Compound; Space group; System; Theory; Result
chalcopyrite NaPN2; I-42d; -; GW (G0W0 from r2SCAN); theoretical band gap 7.09 eV
Y2MgSe4; Fd-3m; -; r2SCAN; high-frequency dielectric constant ε∞ (r2SCAN) 5.57
Al2NdGe2; P-3m1; -; phonons alone in r2SCAN, at 300 K; "electron MFP at 300 K (r²SCAN, incl. SOC correction if any) 9.4 nm; ρph(300 K) from r2SCAN with any SOC correction 20.16 μΩ·cm"
GaLiTeS; Pna21; temperature: 600, bands: hse06, carriers: electrons, doping: 19; AMSET without the carriers' screening of phonons (r2SCAN's bands fitted to HSE06's, with spin-orbit coupling); "thermoelectric power from AMSET for 10¹⁹ electrons/cm³ at 600 K -502 uV/K; AMSET power factor at 600 K and optimal electron doping 9.7 μW/(cm K²); AMSET-calculated best-axis power factor (PF) at 600 K, maximized over electron concentration 14.4 μW/(cm K²); best-to-worst-axis S²σ ratio at 600 K from AMSET, at the electron concentration that maximizes the best-axis S²σ 2.0; peak dimensionless figure of merit for electron carriers at 600 K with an assumed phonon thermal conductivity κph 0.46"